Simulation summary

| Crystal | Space group | System | Method | Remark | Integrated spin magnetization in the atom's Voronoi volume [electrons] |
|---|---|---|---|---|---|
| HfO2 | Pca21 | F on O's site next to F on O's site, charge -1, spin 1/2, on the O site with 3 Hf at a mean 2.10 Å and the O site with 4 Hf at a mean 2.18 Å, about C1 symmetry, nucleus: F with 3 Hf at 2.12 to 2.30 Å, 1 F at 2.24 Å and 2 O at 2.32 to 2.43 Å, part of the defect, 3.28 Å from the atom with the most spin | PBEsol on HSE06 geometries | this charge is never the stable one; the electron may be partly the host's own | 0.017 |